Q: What does TM give for the W$_\text{Pt}$ defect (next to 3 Pt and 3 Te) in Pt$_2$Te$_3$ (C2/m, No. 12) (1 in 12) (remark: doubtful: it includes the strain energy of another functional's geometry)?
A: The substitution energy is 1.92 eV.

Q: What does HSEsol give for the Vac$_\text{Cr}^{0}$ defect in Cr$_3$Se$_8$ (R-3, No. 148) (33-atom cell)?
A: The net spin moment of the cell is 24 μB and the largest spin moment on one atom is 3.138 μB.